1. three-pulse thermal ALD process for RhAl with RhH(PF₃)₄ first, Al(CH₃)₃ second and H₂ third on Al- and Rh-co-terminated RhAl(110), doses: 10 Pa for 2 s then 100 Pa for 10 s then 100 Pa for 10 s, with 5 s purges: a mean-field microkinetic model on r2SCAN+rVV10//rev-vdW-DF2 (worse than guessing on published processes) (remark: this model missed its lab check; growth from the precursor alone may be false; unlimited, CVD-like growth from an endless supply of gas, off the film's composition, with solid C favoured; not yet steady) net Al growth per cycle (200 °C) 0.016 atoms/nm², net Rh growth per cycle (200 °C) 0.16 atoms/nm², net Al growth per cycle (300 °C) 0.63 atoms/nm², net Rh growth per cycle (300 °C) 0.24 atoms/nm²